First-principles data

At the r2SCAN ΔSCF on r2SCAN+rVV10 geometries level, a surface Pt atom (bonded to 9 Pt, and to F of the adsorbate; level with the adsorbate-free surface's top heavy atom; one of 2 alike) beside reacted ClF3 (split into ClF (on Pt) and 2 × F (on Pt)) on pristine Pt(111) (at a coverage of 0.94/nm²) (remark: its lab check passed, but had no case like this; other products may be lower) shows a core-level Pt 4f7/2 binding energy (from the Fermi level, calibrated to one measured line) of 71.27 eV, a core-level Pt 4f7/2 binding-energy shift (relative to the substrate's own line) of 0.21 eV, an initial-state part of the Pt 4f7/2 shift (relative to the substrate's own line) of 0.20 eV and a final-state (screening) part of the Pt 4f7/2 shift (relative to the substrate's own line) of 0.01 eV.